Relaxed structures from a DFT study of the aqueous cleavage of the Si-N bond of Si(CH3)(OH)2-NHSiH3 (a cluster model of SiCN) by water (helped by NH3); 3 further explicit waters

They can include metastable forms and fragments. Learned potentials proposed many of the starting structures.

The reactants' complex (1 C, 20 H, 2 N, 6 O and 2 Si atoms, singlet), relaxed in B3LYP-D4 in a continuum of water:
31
pbc="F F F"
C 0.507 -0.692 2.833
Si 0.09 0.098 1.2
O 0.786 -0.644 -0.046
O 0.558 1.689 1.348
N -1.658 0.129 0.953
Si -2.689 -1.24 0.676
O -1.695 1.444 -1.679
N 2.469 0.898 -1.404
O 1.567 -3.162 0.232
O -0.315 -0.833 -2.444
O 0.485 2.96 -1.146
H 1.594 -0.688 3.015
H 0.015 -0.167 3.669
H 0.165 -1.741 2.848
H 1.935 1.783 -1.485
H 0.522 2.243 0.536
H -2.11 0.846 1.529
H -2.003 -2.173 -0.248
H -3.969 -0.795 0.068
H -3.026 -1.989 1.919
H -1.272 0.677 -2.135
H -1.792 1.099 -0.76
H 2.663 0.522 -2.337
H 0.065 -0.822 -1.514
H 3.357 1.074 -0.924
H 1.534 -3.347 1.181
H 0.359 3.907 -1.302
H 1.271 -2.207 0.151
H -0.913 -1.594 -2.465
H 1.857 0.212 -0.836
H -0.357 2.513 -1.433

The products' complex (1 C, 20 H, 2 N, 6 O and 2 Si atoms, singlet), relaxed in B3LYP-D4 in a continuum of water:
31
pbc="F F F"
C -0.033 -0.124 -2.711
Si -0.058 0.738 -1.077
O -0.491 2.306 -1.315
O 1.436 0.776 -0.361
N 2.322 -1.6 0.71
Si 1.084 -2.835 0.762
O -1.083 -0.003 -0.027
N -2.555 -2.062 -0.797
O 2.043 2.793 1.388
O -0.599 3.628 1.079
O -1.929 1.415 2.133
H 0.641 0.388 -3.416
H -1.041 -0.155 -3.157
H 0.319 -1.161 -2.592
H -0.571 2.868 -0.5
H 1.758 -0.088 0.042
H 3.114 -1.809 0.096
H 0.068 -2.41 1.75
H 0.491 -2.941 -0.59
H 1.597 -4.176 1.154
H -1.667 -0.795 -0.336
H 2.704 -1.336 1.622
H -2.669 -2.742 -0.041
H -3.494 -1.81 -1.114
H -2.104 -2.557 -1.571
H 2.703 3.372 0.978
H 1.894 2.067 0.734
H 0.349 3.453 1.284
H -1.088 2.922 1.563
H -1.506 1.046 2.923
H -1.636 0.831 1.387

An intermediate (1 C, 20 H, 2 N, 6 O and 2 Si atoms, singlet), relaxed in B3LYP-D4 in a continuum of water:
31
pbc="F F F"
C -0.444 -1.65 -1.325
Si -0.105 -0.055 -0.407
O 1.049 0.01 0.708
O -1.062 1.276 -0.77
N 1.11 0.64 -1.892
Si 1.547 2.381 -1.818
O -1.47 -0.506 0.985
N -3.64 -1.747 0.176
O 3.585 0.373 0.141
O 0.909 2.014 2.466
O 0.458 -1.629 2.664
H -1.347 -1.546 -1.948
H 0.389 -1.932 -1.988
H -0.617 -2.479 -0.623
H 1.953 0.056 -1.869
H -1.797 1.422 -0.159
H 0.661 0.434 -2.793
H 1.58 2.829 -0.416
H 2.88 2.554 -2.44
H 0.532 3.119 -2.598
H -2.332 -1.013 0.683
H -1.051 -1.015 1.715
H -3.908 -1.423 -0.757
H -4.45 -1.602 0.784
H -3.498 -2.758 0.107
H 3.837 1.199 0.577
H 2.617 0.237 0.383
H 0.942 1.269 1.799
H 0.291 1.705 3.144
H 0.561 -1.163 3.507
H 0.823 -1.001 1.965

An intermediate (1 C, 20 H, 2 N, 6 O and 2 Si atoms, singlet), relaxed in B3LYP-D4 in a continuum of water:
31
pbc="F F F"
C 1.462 -2.547 0.879
Si 0.585 -0.924 0.473
O 1.084 0.443 1.391
O 1.766 -0.468 -0.857
N -0.657 -0.801 -0.785
Si -0.346 -1.265 -2.425
O -2.938 0.245 1.967
N -1.006 2.296 1.575
O -0.905 2.081 -1.239
O 1.848 2.068 -1.666
O -0.735 -1.201 1.669
H 2.507 -2.596 0.532
H 0.917 -3.379 0.4
H 1.453 -2.745 1.963
H 1.835 0.894 0.979
H 2.636 -0.878 -0.769
H -1.601 -1.023 -0.468
H -1.673 -1.6 -3.023
H 0.23 -0.187 -3.266
H 0.506 -2.474 -2.577
H -3.498 0.125 1.186
H -2.143 -0.348 1.816
H -0.161 1.696 1.714
H -1.843 1.731 1.827
H -1.047 2.496 0.553
H -0.924 1.105 -1.083
H 0.044 2.235 -1.458
H 1.864 1.101 -1.401
H 2.096 2.079 -2.602
H -0.4 -1.316 2.569
H -0.956 3.157 2.127

An intermediate (1 C, 20 H, 2 N, 6 O and 2 Si atoms, singlet), relaxed in B3LYP-D4 in a continuum of water:
31
pbc="F F F"
C -1.688 -2.058 0.343
Si -0.493 -0.623 0.26
O -0.531 0.584 1.442
O 0.201 -0.291 -1.216
N -2.101 0.634 -0.53
Si -3.369 1.149 0.606
O 0.884 -1.381 1.029
N 2.434 -1.647 -1.926
O 1.993 1.892 -0.993
O 3.105 0.217 0.968
O 0.129 3.21 0.662
H -2.089 -2.153 1.365
H -1.15 -2.995 0.119
H -2.538 -1.981 -0.35
H 0.094 0.42 2.164
H 1.03 -0.828 -1.449
H -2.479 0.125 -1.334
H -3.613 0.066 1.582
H -4.625 1.417 -0.137
H -2.922 2.384 1.28
H 1.121 -2.255 0.686
H 2.343 -2.666 -1.905
H 2.741 -1.401 -2.87
H 3.202 -1.408 -1.295
H -1.615 1.446 -0.927
H 2.494 1.412 -0.295
H 1.294 1.242 -1.223
H 2.321 -0.387 1.037
H 3.198 0.61 1.848
H 0.838 2.911 0.05
H -0.208 2.358 1.011
